Task: estimate the DFT-r2SCAN result for Na2ZnGeO4 (Pc) (T = 300 K).
Answer: cubic forces at classical thermal displacements percent of harmonic 19, four phonon percent of heat carrying phonons scattering 9 and tunnelling percent of conductivity 5